1. Hg$_{2}$Zn$_{3}$Se$_{3}$Te$_{2}$ (Cm), (010)-oriented surface, d$_{slab}$ = 4.2 Å: N12-SX calculated minimum vertical band gap 2.582 eV
2. AgSnBi (I4mm), (100)-oriented surface, d$_{slab}$ = 6.7 Å: DFT-r2SCAN (remark: doubtful: it includes the strain energy of another functional's geometry) γ$_{surf}$ 0.39 J/m2
3. VPd6Cu5 (Cmmm): DFT-r2SCAN N(E) within ~0.4 eV of E$_{F}$ 0.572 states/eV per atom
4. MgZn$_{3}$Te$_{4}$ (P3m1), (11$\bar{2}$0)-oriented surface, d$_{slab}$ = 10.8 Å: DFT-HSE06 CBM depth below vacuum 3.07 eV
5. Nb4B2SnAs (P-6m2), Ta substituting for Nb (site 1 of 2), 1 in 16: BEEF-vdW N(E) within ~0.4 eV of E$_{F}$ 0.362 states/eV per atom
6. CrCo8 (I4/mmm): DFT-PBEsol (remark: doubtful) calculated band gap E$_{g}$ 0.00 eV
7. Sc$_{3}$NiGa$_{2}$Al$_{3}$ (P31m), Cd substituting for Ga ($\mathrm{Cd_{Ga}}$), 1 in every 6 substituted: AM05 (remark: doubtful: it includes the strain energy of another functional's geometry) substitution energy E$_{sub}$ 1.30 eV
8. Pb$_{3}$O$_{4}$ (Pbam): SevenNet-0 (machine-learned potential) ΔE$_{f}$ -1.05 eV atom⁻¹; vs lab value: Pb3O4 (tetragonal, P42/mbc): formation enthalpy = -734.7 kJ/mol (298 K)
9. Ta$_{3}$NbPd$_{8}$ (Immm): MS-B86bl N(E) within ~0.4 eV of E$_{F}$ 0.513 states/eV per atom
10. IrNi$_{3}$CuAl$_{5}$ (P4mm), (110)-oriented surface, d$_{slab}$ = 6.2 Å: DFT (LDA) N(E) within ~0.2 eV of E$_{F}$ 0.466 states/eV per atom
11. HfTi$_{7}$N$_{8}$ (C2/m), Zr substituting for Ti ($\mathrm{Zr_{Ti}}$) (site 4 of 4), 1 in every 21 substituted: SevenNet-0 (machine-learned potential) substitution energy E$_{sub}$ 0.42 eV
12. HfTiSe$_{4}$ (Imma), neutral Ti-on-Hf antisite defect ($\mathrm{Ti_{Hf}}$), 24-atom supercell, referenced to the pure elements: DFT-HSE06 (remark: doubtful: it includes the strain energy of another functional's geometry) formation enthalpy 0.86 eV